DFT results

- CdMgO4V (No. 8): PBEsol (remark: doubtful: the cell and its end members may not have kept one structure) energy of mixing from Mg2VO4 and Cd2VO4 in the C2/m structure 7.774 meV/atom